Q: What does r2SCAN+rVV10 give for trigonal Pt$_2$SnTe$_3$ (platinum tin telluride) (space group P$\bar{3}$m1, No. 164)?
A: The average Bader charge of Pt is -0.62 e, the average Bader charge of Sn is 0.72 e and the average Bader charge of Te is 0.18 e.

Task: estimate the r2SCAN+rVV10 result for orthorhombic CuCeSrSe$_2$S (space group Cmcm, No. 63).
Answer: average Bader charge of Sr 1.54 e, average Bader charge of Ce 1.78 e, average Bader charge of Cu 0.33 e, average Bader charge of Se -1.19 e and average Bader charge of S -1.26 e

Q: What does r2SCAN meta-GGA give for orthorhombic Pd-Pt-Au compound Pd$_5$PtAu$_2$ (space group Pbam, No. 55)?
A: The average Bader charge of Pd is 0.08 e, the average Bader charge of Pt is -0.15 e and the average Bader charge of Au is -0.11 e.

Task: estimate the r2SCAN meta-GGA result for triclinic Rb$_2$Mg(H$_2$P$_2$O$_7$)$_2$·2H$_2$O (space group P$\bar{1}$, No. 2).
Answer: average Bader charge of Rb 0.91 e, average Bader charge of Mg 1.79 e, average Bader charge of H 0.65 e, average Bader charge of P 3.87 e and average Bader charge of O -1.52 e